The (11-20) surface of CrMoCN (space group P3m1, #156) (8.4-Å-thick slab) was studied in GGA-PBE (remark: doubtful), where its density of states within about 0.2 eV of the Fermi level equals 0.539 states/eV per atom. A 2D sheet of HfTaSe4 (space group P2/m, #10) (number of layers: 3) was studied in PBE+D3(BJ), where its cleavage energy equals 0.6 J/m². The (111) surface of Co3Cu (space group Pm-3m, #221) (4.1-Å-thick slab) was studied in PW91, where its magnetic moment equals 1.3 μB per atom. ordered PtGe0.5Si0.5 (space group Pmma, #51) was studied in r²SCAN, where its density of states within about 0.4 eV of the Fermi level equals 0.169 states/eV per atom. Within GGA-PBE, the (010) surface of PtPdSi2 (space group Pmc21, #26) (18.2-Å-thick slab) is found to have a mean distance to the nearest neighbour of 2.425 Å, a distance between the film's outermost nuclei of 16.98 Å and a shortest distance between two atoms of 2.381 Å. Within DFT-LDA, S on the As site (site 6 of 7) in ordered In0.5Al0.5As0.875Sb0.125 (space group Pm, #6) (substitution level 1/14) (remark: doubtful: it includes the strain energy of another functional's geometry) is found to have a substitution energy of -0.3 eV. A (0001) film of In (about 14 Å thick, with Bi for the outermost In) was studied in GGA-PBEsol, where its theoretical band gap equals 0.0 eV. Within DFT-LDA, Sb on the Sn site (site 1 of 2) in ordered Sn0.75Ge0.25O2 (space group Immm, #71) (substitution level 1/6) (remark: doubtful: it includes the strain energy of another functional's geometry) is found to have a substitution energy of 1.6 eV. Within GFN1-xTB (tight binding), BeTe (space group F-43m, #216) is found to have a volume of 21 Å³ per atom. In on the Zn site in SnZnTe2 (space group R3m, #160) (substitution level 1/7) was studied in PBE+D3(BJ), where its substitution energy equals 0.5 eV. Within GGA-PBEsol, CoNiCu (space group Imm2, #44) is found to have a volume of 11 Å³ per atom. The (11-20) surface of theta-TaN (space group P-6m2) (10.2 Å film) was studied in GGA-PBE (remark: doubtful: it includes the strain energy of another functional's geometry), where its surface energy equals 3.2 J/m². Within DFT-LDA, S on the Br site in ordered Cs0.25K0.75Br (space group Im-3m, #229) (substitution level 1/16) (remark: doubtful: it includes the strain energy of another functional's geometry) is found to have a substitution energy of 3.3 eV. Within GGA-PBE, a neutral vacant Si site (site 2 of 3) in SiO2 (space group C2, #5) (24 atoms per supercell) is found to have a net spin moment of the cell of 4.001 μB and a largest spin moment on one atom of 0.691 μB. The (010) surface of Na2LiN3O6 (space group Imm2, #44) (15.4-Å-thick slab) was studied in HSE06@PBE, where its ionization energy equals 6.3 eV. Within GGA-PBEsol, Fe on the Ni site in MnP-type NiGe (doped with 12.5% iron) is found to have a lattice constant a of 5.371 Å, a lattice constant b of 3.330 Å, a lattice constant c of 5.838 Å, a mean distance from the doped site to its 10 nearest neighbours of 2.534 Å and a change in volume per atom of -0.416 %.